Relaxed structures from a DFT study of these cases:
- a 2-atom Zn cluster on bare RuO2(110)
- a single Zn adatom on bare RuO2(110)
- a 3-atom Zn cluster on bare RuO2(110)
- a 4-atom Zn cluster on bare RuO2(110)
- a 5-atom Zn cluster on bare RuO2(110)
- a 6-atom Zn cluster on bare RuO2(110)

They can include metastable forms and reference structures, such as a clean host or a free molecule. Learned potentials proposed many of the starting structures, and made any amorphous part.

A slab (O72Ru36Zn6, net moment 8 μB), relaxed in r2SCAN+rVV10 with the first 36 atoms held:
114
Lattice="11.253 0 0 -4.1649 10.4539 0 0 0 27.3" pbc="T T F"
O 0 0 2
O 8.684 1.742 2
O 6.114 3.484 2
O 3.544 5.227 2
O 0.975 6.969 2
O -1.595 8.711 2
O 2.367 0.725 3.229
Ru 4.342 0.871 3.229
Ru 9.968 0.871 3.229
O 6.316 1.017 3.229
O -0.202 2.467 3.229
Ru 1.772 2.613 3.229
Ru 7.399 2.613 3.229
O 3.747 2.759 3.229
O 8.481 4.21 3.229
Ru -0.797 4.356 3.229
Ru 4.829 4.356 3.229
O 1.177 4.502 3.229
O 5.912 5.952 3.229
Ru 2.259 6.098 3.229
Ru 7.886 6.098 3.229
O -1.393 6.244 3.229
O 3.342 7.694 3.229
Ru -0.31 7.84 3.229
Ru 5.316 7.84 3.229
O 7.291 7.986 3.229
O 0.772 9.437 3.229
Ru -2.88 9.582 3.229
Ru 2.747 9.582 3.229
O 4.721 9.728 3.229
O 0 0 4.457
O 8.684 1.742 4.457
O 6.114 3.484 4.457
O 3.544 5.227 4.457
O 0.975 6.969 4.457
O -1.595 8.711 4.457
O 4.34 0.872 5.104
O 1.773 2.613 5.103
O -0.799 4.358 5.103
O 7.884 6.1 5.105
O 5.318 7.84 5.106
O 2.75 9.579 5.104
Ru 5.631 0.002 6.334
Ru 3.061 1.742 6.332
Ru 0.488 3.483 6.327
Ru -2.085 5.231 6.331
Ru 6.597 6.969 6.335
Ru 4.027 8.707 6.341
Ru 0.001 -0.001 6.418
O 1.976 0.147 6.381
O 6.714 1.596 6.381
Ru 8.689 1.74 6.414
O -0.592 1.887 6.378
O 4.141 3.338 6.382
Ru 6.117 3.483 6.408
O 8.092 3.63 6.383
O 1.567 5.081 6.377
Ru 3.541 5.227 6.413
O 5.517 5.373 6.385
O -1.002 6.827 6.386
Ru 0.973 6.971 6.412
O 2.946 7.112 6.381
O 7.682 8.566 6.389
Ru -1.597 8.715 6.418
O 0.377 8.859 6.386
O 5.115 10.305 6.393
O 2.739 9.58 7.548
O 4.348 0.87 7.563
O 1.771 2.613 7.569
O -0.798 4.358 7.563
O 7.889 6.105 7.58
O 5.309 7.835 7.574
O 0.027 0.01 8.344
O 8.709 1.739 8.346
O 6.131 3.495 8.329
O 3.527 5.216 8.34
O 0.963 6.967 8.333
O -1.608 8.715 8.368
Ru 1.774 2.611 9.428
Ru -0.795 4.362 9.414
Ru 7.909 6.102 9.441
Ru 4.36 0.868 9.455
O 6.343 1.022 9.49
O 3.368 7.66 9.539
Ru 5.355 7.816 9.463
Ru 2.801 9.57 9.457
O 2.398 0.748 9.611
Ru 9.995 0.886 9.589
O -0.202 2.491 9.594
Ru 7.416 2.631 9.583
O 3.746 2.752 9.566
O 8.5 4.219 9.632
Ru 4.836 4.337 9.574
O 1.16 4.49 9.61
O 5.935 5.934 9.603
Ru 2.227 6.077 9.578
O -1.379 6.234 9.615
Ru -0.309 7.847 9.629
O 0.804 9.452 9.605
O 4.777 9.701 9.627
O 7.297 7.979 9.677
Ru -2.853 9.601 9.651
O -1.566 8.738 10.75
O 0.108 0.128 10.926
O 8.591 1.624 10.893
O 6.09 3.482 10.86
O 3.522 5.143 10.866
O 0.998 7.053 10.926
Zn 2.025 8.425 11.668
Zn 7.377 0.427 11.842
Zn 5.461 1.97 11.844
Zn 4.177 6.56 11.812
Zn 5.978 10.191 12.224
Zn 4.255 8.736 12.629

A slab (O72Ru36Zn6, net moment 4.4 μB), relaxed in RPBE with the first 36 atoms held:
114
Lattice="11.253 0 0 -4.1649 10.4539 0 0 0 27.3" pbc="T T F"
O 0 0 2
O 8.684 1.742 2
O 6.114 3.484 2
O 3.544 5.227 2
O 0.975 6.969 2
O -1.595 8.711 2
O 2.367 0.725 3.229
Ru 4.342 0.871 3.229
Ru 9.968 0.871 3.229
O 6.316 1.017 3.229
O -0.202 2.467 3.229
Ru 1.772 2.613 3.229
Ru 7.399 2.613 3.229
O 3.747 2.759 3.229
O 8.481 4.21 3.229
Ru -0.797 4.356 3.229
Ru 4.829 4.356 3.229
O 1.177 4.502 3.229
O 5.912 5.952 3.229
Ru 2.259 6.098 3.229
Ru 7.886 6.098 3.229
O -1.393 6.244 3.229
O 3.342 7.694 3.229
Ru -0.31 7.84 3.229
Ru 5.316 7.84 3.229
O 7.291 7.986 3.229
O 0.772 9.437 3.229
Ru -2.88 9.582 3.229
Ru 2.747 9.582 3.229
O 4.721 9.728 3.229
O 0 0 4.457
O 8.684 1.742 4.457
O 6.114 3.484 4.457
O 3.544 5.227 4.457
O 0.975 6.969 4.457
O -1.595 8.711 4.457
O 1.782 2.62 5.148
O -0.792 4.361 5.147
O 7.887 6.096 5.146
O 5.313 7.839 5.146
O 2.747 9.591 5.147
O 4.35 0.884 5.151
Ru 0.009 -0.001 6.445
Ru 5.624 0.013 6.41
O 1.979 0.146 6.425
Ru 3.07 1.744 6.405
O -0.588 1.885 6.425
Ru 0.493 3.488 6.393
O 8.091 3.622 6.445
Ru -2.078 5.227 6.393
O 5.512 5.371 6.445
Ru 6.592 6.973 6.394
O 2.942 7.116 6.445
O 7.687 8.569 6.435
Ru 4.034 8.711 6.401
O 0.374 8.859 6.445
O 5.122 10.311 6.442
O 6.725 1.605 6.462
Ru 8.698 1.74 6.479
O 4.146 3.35 6.458
Ru 6.118 3.487 6.467
O 1.572 5.093 6.453
Ru 3.542 5.235 6.484
O -0.998 6.837 6.452
Ru 0.971 6.978 6.469
Ru -1.597 8.72 6.474
O 7.885 6.099 7.639
O 2.739 9.585 7.645
O 4.334 0.863 7.682
O 1.775 2.614 7.659
O -0.794 4.347 7.663
O 5.309 7.831 7.658
O 0.026 0.006 8.399
O 6.118 3.497 8.431
O 0.962 6.992 8.44
O 8.747 1.75 8.461
O 3.544 5.255 8.463
O -1.599 8.761 8.461
Ru 1.772 2.628 9.549
Ru 7.906 6.099 9.532
O 6.322 1.027 9.644
Ru -0.777 4.354 9.566
Ru 5.325 7.841 9.646
Ru 2.75 9.597 9.56
Ru 10.04 0.832 9.749
Ru 4.325 0.891 9.665
Ru 7.42 2.626 9.689
O 3.732 2.78 9.73
O 8.503 4.23 9.717
Ru 4.843 4.361 9.728
O 1.184 4.5 9.719
O 5.955 5.943 9.718
Ru 2.235 6.114 9.73
O -1.394 6.228 9.69
O 3.312 7.719 9.734
Ru -0.333 7.867 9.746
O 7.288 7.958 9.714
O 4.718 9.731 9.705
O 2.362 0.777 9.828
O -0.174 2.48 9.774
O 0.795 9.47 9.782
Ru -2.939 9.617 9.792
O -1.631 8.729 10.835
O 8.7 1.726 10.987
O 6.096 3.44 10.985
O 3.618 5.318 11.05
O 0.875 6.92 11.091
O 7.034 10.333 11.212
Zn 4.447 6.819 11.946
Zn 5.472 1.833 12.052
Zn 5.81 9.129 12.084
Zn 7.823 0.679 12.344
Zn 1.81 7.661 12.523
Zn 3.681 8.912 13.39
